DFT-r2SCAN run on RaAc2PdO5 [P4/mbm] finished: mean Bader basin volume (Ra) = 27.4 Å³, mean Bader basin volume (Pd) = 17.6 Å³, mean Bader basin volume (Ac) = 20.1 Å³, mean Bader basin volume (O) = 13.7 Å³
DFT-r2SCAN run on Ag6Ga8Sn [No. 148] finished: field gradient Vzz (Ag) = 2.47 ×10²¹ V/m², field gradient's asymmetry (Ag) = 0.66, field gradient Vzz (Sn) = 17.2 ×10²¹ V/m², field gradient's asymmetry (Sn) = 0.00
DFT-r2SCAN run on PdSbO4 [No. 109] finished: mean field temperature = 448 K, Curie Weiss temperature = 448 K
DFT-r2SCAN run on AgAu5Si [No. 123] finished: bulk modulus = 138 GPa
DFT-r2SCAN run on Ca3Pd2Au [P4/mmm] finished: states at Fermi level with spin-orbit coupling = 0.37 per eV per atom
r2SCAN+rVV10 run on Ba2Ca2BiAsO [I4mm] finished: gap slope with pressure = -59.3 meV/GPa, calculated gap slope with log volume = 2.69 eV, calculated least direct gap slope with log volume = 2.69 eV, hydrostatic bulk modulus = 45.3 GPa
r2SCAN+rVV10 run on Rb2Nd2NpS6 [No. 12] (remark: 4f levels left out) finished: energy above hull = 22 meV/atom, density = 4.34 g/cm³, net moment without 4f moments = 0.00 μB per formula unit
DFT-r2SCAN run on YNiAl [P-62m] finished: electrons per atom (filled shells, Y 4d) = 2.2, band centre from the Fermi level (filled shells, Y 4d) = -2.20 eV, electrons per atom (filled shells, Ni 3d) = 8.9, band centre from the Fermi level (filled shells, Ni 3d) = -1.91 eV, electrons per atom (filled shells, Al 3p) = 2.3, band centre from the Fermi level (filled shells, Al 3p) = -2.60 eV